formula	system	method	remark	result
substitutional Sn on the Ti site in amorphous TiSi	site-averaged	RPBE on r2SCAN geometries	not checked against measurements; a learned potential made the glass; some hops differ from the host atom's; sites were chosen for an easy hop of the host's atom	binding energy to a neighboring Ti vacancy (positive = attractive) 0.07 eV
a-InGaZnO<sub>4</sub> model prepared by cooling at 270 K/ps	Ga atom (bonded to 4 O at 1.81 to 1.89 Å), undefected host, quenched structure no. 7	r2SCAN	such values missed their lab check; a learned potential made the glass	⁷¹Ga quadrupole coupling constant (C_Q) 16.6 MHz; quadrupole asymmetry parameter η 0.21
pristine W(110)	full inhibitor layer of trimethoxy(propyl)silane (bound by Si(nPr)(OMe)3 → SiC5H13O2* + CH2O* + ½ H2), in-plane cell area 1.48 nm², areal density of 2.0 molecules/nm²	r2SCAN+rVV10	-	maximum opening diameter after the weakest-bound molecule is lost 5.0 angstrom; fractional coverage based on van der Waals radii 0.98; maximum opening diameter 0.8 angstrom; mean height of the topmost atoms of the molecules above the surface 6.3 angstrom
gas-phase reaction PH2(tBu) + H2O → PH(tBu)(OH) + H2	-	r2SCAN-D4//PBE0-D3(BJ)	not checked against measurements; the barrier from the reactants' complex may be much higher	one-step enthalpic barrier at 298 K, measured from the isolated reactants 236.5 kJ/mol
B adatom on Pt(111)	most favorable site, 2.1 B atoms nm⁻²	rev-vdW-DF2	-	maximum displacement of the host atoms 0.13 angstrom; elastic strain energy stored in the host lattice 0.19 eV
bare RuAl (110) substrate	C atom (bonded to O and Co, and to 2 Ru and Al of the surface; one of 3 alike) of intact adsorbed dicobalt hexacarbonyl tert-butylacetylene, adsorbed at an areal density of 1.00/nm²	RPBE ΔSCF on r2SCAN+rVV10 geometries	not checked against measurements; at best metastable, as a reacted form is lower	core-level C 1s binding-energy shift (relative to C bonded to O and Co in gaseous CCTBA, after adding the adsorbate-free surface's work function) -2.94 eV
H-terminated Si(001)-(2×1) except at the reaction site	reaction GaCl3(g) → GaCl2* + Cl* (dissociative adsorption) at neighbouring atoms of two dimers in one row (bare Si and bare Si), periodic surface cell, 2.36 nm²	r2SCAN+rVV10	not checked against measurements	ΔE<sub>rxn</sub> from the separated reactants to the product -2.97 eV
gaseous InH2(tBu)	name: (tert-butyl)dihydridoindium	binary-encounter-Bethe (BEB) theory on Hartree-Fock orbitals with an ωB97M-V threshold	not checked against measurements	maximum total EI cross section 15.7 Å²; electron ionization (EI) cross-section peak energy 74 eV